According to transition-state theory on RPBE//r2SCAN+rVV10, the reaction AsH3(g) → AsH2* + H* (dissociative adsorption; AsH2 goes to the Si adatom and H to the Si rest atom) at an adatom and the nearest rest atom (bare Si and bare Si) on bare Si(111)-(2×2) surface with adatoms (1.54 nm² surface cell) (remark: r2SCAN+rVV10 missed its lab check on barriers) has a common logarithm of the barrier-crossing frequency per free site, in s⁻¹, from the gas at 1 Torr and 400 °C of 0.5, a common logarithm of the barrier-crossing frequency per free site, in s⁻¹, from the gas at 1 Torr and 600 °C of 0.9, a common logarithm of the barrier-crossing frequency per free site, in s⁻¹, from the gas at 1 Torr and 800 °C of 1.2 and a common logarithm of the barrier-crossing frequency per free site, in s⁻¹, from the gas at 1 Torr and 1000 °C of 1.4.